We ran transition-state theory on optB88-vdW//r2SCAN+rVV10 (no better than guessing on published processes) on the initial uptake of tricarbonyl(trimethylenemethane)ruthenium with no inhibitor on Ru(0001), with a quarter layer of O in hcp hollows (2×2) versus amorphous SiO2 with 4.1 OH per nm² (precursor pressure at the surface 10 Pa) (remark: r2SCAN+rVV10 missed its lab check on sticking probabilities; first steps on ideal surfaces, not a film's selectivity; one patch of a glass that a learned potential made; the reference surface relaxed to a lower form; the slab has a lower form; this approach missed its lab check on selectivity; uptake on O-covered Ru may be too high) and found that its log10 of the uptake rate on O-covered Ru over that on SiO2 (150 °C) is 4.6.